DFT results

Calculations on an impurity atom of barium in the Al6Ga30N36 lattice with HSE06 configuration-coordinate curves (equal parabolas), with PBE+U band edges corrected to HSE06 yield a classical barrier for hole capture of 0.528 eV.
With VASP (PBE+U), we obtain for Hg in Al4Ga29In3N36 a classical barrier for hole capture of 0.377 eV and a radiative capture coefficient for electrons of 0.267 10⁻¹³ cm³/s.
With HSE06 configuration-coordinate curves (equal parabolas), with PBE+U band edges corrected to HSE06, we obtain for Hg–S in GaN a classical barrier for hole capture of 0.155 eV.